DFT results

- tetragonal ordered PbZr₀.₅Hf₀.₅O₃ (space group P4/mmm, #123), at 9 GPa: GGA-PBE lattice constant a 5.800 Å, c lattice constant 4.100 Å, mass density 9.392 g/cm³, average distance from each atom to its closest neighbor 2.216 Å, shortest Hf–X distance (X in the first shell) 2.043 Å, maximum distance from Hf to its first-shell neighbors 2.050 Å